Computed values

We ran ωB97M-V//r2SCAN+rVV10 with a CCSD(T) cluster correction on the etch step (*Si)SiCl3 → *SiCl + SiCl2(g) (SiCl2 leaving) on mono-H-terminated Si(111), one H per top-layer Si (1.15 nm² slab cell) (remark: r2SCAN+rVV10 missed its lab check on desorption) and found that its ΔE to the separated products is 1.93 eV and its energy change on desorption of the gaseous product is 0.26 eV.

We ran rev-vdW-DF2 on B–O bond scission of BO* to B* + O* over Ru(0001) (remark: not checked against measurements) and found that its ΔEr (each adsorbed species calculated separately) is 0.36 eV.

When the elementary step AlF₃* → AlF₂* + F* on the Al-terminated (110) surface of γ-TiAl is calculated with RPBE//rev-vdW-DF2 (remark: this method puts whole depositions too far uphill), the ΔEr (each adsorbed species calculated separately) is 0.53 eV.

When the etch step *WF5 + *F → WF6(g) (the W is an adatom, and takes F from the terrace) on W(110) whose terrace holds 8.0 F atoms per nm² (1.13 nm² slab cell) is calculated with RPBE//r2SCAN+rVV10 (remark: not checked against measurements), the ΔE to the separated products is 0.76 eV, the E_rxn to the adsorbed product state is 1.52 eV and the energy change on desorption of the gaseous product is -0.76 eV.